Pt2Ag3 (P42/m), (001) surface, 8.0 Å film | HSE | calculated bandgap energy 0.00 eV